Computed values

## ScZnCuTl2Te4 (R3m), temperature: 600, doping: 19
scattering in proportion to the density of states in r2SCAN with spin-orbit coupling results
thermopower at n = 10¹⁹ cm⁻³ and T = 600 K with a scattering rate proportional to the density of states: 191 μV/K
thermopower at 600 K for 10¹⁹ cm⁻³ hole doping with a scattering rate proportional to the density of states: 166 μV/K

## perovskite sodium manganese trifluoride
PBEsol, on the structure from r2SCAN+U results
clamped-ion dielectric permittivity within GGA-PBEsol: 2.62

## SrGe4O9 (P321)
HSE06 results
theoretical band gap: 5.22 eV

## ordered Mg0.25Cd0.5Zn0.25As (P2_1), temperature: 600, bands: hse06, carriers: electrons, doping: 19
phonons at Γ and the response to a field (r2SCAN) results
static dielectric constant εs (AMSET input): 23.6
ħω_po: 17 meV